Computed values

Crystal	Symmetry	Theory	Remark	Magnetic moment [μB/atom]
Sr$_{4}$Zn	I4/mmm	r²SCAN	-	0.00
Ag2CdSiTe4	I-4	r²SCAN	-	0.00
monoclinic Ga$_{2}$S$_{3}$	Cc	HSE06	-	0.00
HgZnSi$_{2}$P$_{4}$	I$\bar{4}$	r²SCAN	-	0.00
Cs$_{2}$Se$_{3}$	Cmc2$_{1}$	optB86b-vdW	-	0.00
soluble anhydrite (CaSO$_{4}$)	P6$_{2}$22	r²SCAN	-	0.00
MgSn(CO$_{3}$)$_{2}$	R$\bar{3}$	optB86b-vdW	-	0.00
MgCd$_{4}$Te$_{5}$	I$\bar{4}$	r2SCAN+rVV10	-	0.00
Mn3OF5	C2/m	r²SCAN	-	0.00
KPr3Te4	P63/mmc	r2SCAN+rVV10	4f moments left out	0.00
D019 Ti3Ga	P63/mmc	r²SCAN	-	0.00
CsErO$_{2}$	P6$_{3}$/mmc	r2SCAN+rVV10	4f moments left out	0.00